Calculated properties

PBEsol + Landauer transport gives C at the Σ11 (113)[1-10] STGB in fcc Rh (interstitial, 8.35 solute atoms/nm²) (remark: the same calculation in r2SCAN missed its lab check on pure metals' clean boundaries) a RA_doped − RA_clean of 0.23 fΩ m², a RA of 0.431 fΩ m², an average probability of electron reflection of 50.2 % and an areal Landauer conductance of 1.165 ×10¹⁵ S/m².